hexagonal AgBiTe2 (P63mc, #186) by r²SCAN+rVV10 => E_f -0.18 eV atom⁻¹
AlB3O6 (C2) by r2SCAN => optical dielectric constant calculated with r2SCAN 2.44
monoclinic Na2FeScO4 (P2/m, #10) by r²SCAN+U => magnetic moment per atom 0.00 μB per atom
trigonal Mg2Nb3B4O3 (P-3m1, #164) by PBE => theoretical density 5.89 g/cm^3, decomposition energy (negative if stable) 157 meV/atom, cohesive energy per atom 6.38 eV atom⁻¹, density of states at the Fermi level 0.27 per eV per atom
cubic GdMgNiSn (F-43m, #216) by PBE => magnetic moment per atom 0.00 μB per atom
LuIrGe (Pnma) by r2SCAN => shear modulus of elasticity 77 GPa, modulus of elasticity in tension 199 GPa
orthorhombic AgHgSBr (P212121, #19) by r²SCAN+rVV10 => E_f -0.34 eV atom⁻¹
orthorhombic CeGdAu (Pnma, #62) by r2SCAN => cell volume per atom 28.0 Å³/atom
tetragonal Cs5GdS4 (I-4, #82) by PBE => theoretical density 3.46 g/cm^3, decomposition energy (negative if stable) 39 meV/atom, cohesive energy per atom 3.27 eV atom⁻¹
tetragonal ZrNbAl (I4/mmm, #139) by r2SCAN => theoretical density 6.01 g/cm^3, decomposition energy (negative if stable) 49 meV/atom, cohesive energy per atom 5.58 eV atom⁻¹, density of states at the Fermi level 0.90 per eV per atom
tetragonal LuVNi2Sb2 (I-42d, #122) by r2SCAN => calculated band gap 0.00 eV
rhombohedral Fe4Co3Ga (R-3m, #166) by PBE => theoretical density 8.35 g/cm^3, decomposition energy (negative if stable) 38 meV/atom, cohesive energy per atom 4.76 eV atom⁻¹, density of states at the Fermi level 0.60 per eV per atom
KNb2CTe2 (P-3m1) by r2SCAN => magnetic moment per atom 0.00 μB per atom
beta-Mg3As2 by r²SCAN+rVV10 => theoretical density 3.52 g/cm^3, cohesive energy per atom 3.07 eV atom⁻¹; vs experiment: Mg3As2 (cubic, Ia-3): density = 3.148 g/cm³ (298 K)
monoclinic Ag2BiTeI3 (Pm, #6) by r²SCAN+rVV10 => magnetic moment per atom 0.00 μB per atom
tetragonal Eu2CrO4 (I4/mmm, #139) by r2SCAN => E_f -3.02 eV atom⁻¹
Ta5Re2Ni2C3 (I4/mmm) by r2SCAN => magnetic moment per atom 0.00 μB per atom
hexagonal Ba3Dy2O3(BO3)2 (P63/mmc, #194) by r2SCAN => theoretical density 5.89 g/cm^3, decomposition energy (negative if stable) 157 meV/atom
cubic Rb2SnBr6 by r²SCAN+rVV10 => theoretical density 4.30 g/cm^3, decomposition energy (negative if stable) -103 meV/atom, cohesive energy per atom 2.96 eV atom⁻¹
hexagonal GdGaAl (P-6m2, #187) by r2SCAN => magnetic moment per atom 0.00 μB per atom
orthorhombic Bi4Se3S3 (Pmc21, #26) by HSE06 => calculated smallest direct band-gap energy Eg,dir 1.70 eV
CuSBr (P21/c) by HSE06 => calculated smallest direct band-gap energy Eg,dir 0.82 eV
rhombohedral ZnGeF6 (R-3, #148) by r2SCAN => E_f -2.65 eV atom⁻¹
Rb5AuBi2 (R-3m) by r²SCAN+rVV10 => E_f -0.50 eV atom⁻¹
monoclinic Cu2PdF6 (P21/c, #14) by a study of an altermagnet's splitting in HSE06 (with r²SCAN's k-mesh correction) (remark: from a coarse k-mesh) => HSE06-calculated average altermagnetic (AM) splitting of opposite-spin bands 0.084 eV
orthorhombic CaZrSe3 (Pnma, #62) by r2SCAN => cell volume per atom 25.3 Å³/atom
Cd4CoI10 (I-4) by PET-OMat, Reuss's bound at 300 K, on a structure that the potential relaxed and DFT didn't => bulk modulus in the Reuss approximation at room temperature computed with a machine-learned force field 1.1 GPa
tetragonal V2O(PO4) by r²SCAN+rVV10 => cell volume per atom 11.1 Å³/atom
BaBiAlS4 (P21/c), compare: mixture by RPBE => RPBE equilibrium volume 31.44 Å³/atom, formation energy computed using the RPBE functional -1.135 eV atom⁻¹
monoclinic LuBi2Se4Cl (C2/m, #12) by r²SCAN+D3 => magnetic moment per atom 0.00 μB per atom
BCl3 (P63/m) by r²SCAN+rVV10 => theoretical density 1.96 g/cm^3, decomposition energy (negative if stable) -419 meV/atom, cohesive energy per atom 3.73 eV atom⁻¹; vs experiment: BCl3 (hexagonal, P63): density = 1.8 g/cm³ (calculated from unit cell)
Rb2CaMnF6 (Fm-3m) by r2SCAN => E_f -3.36 eV atom⁻¹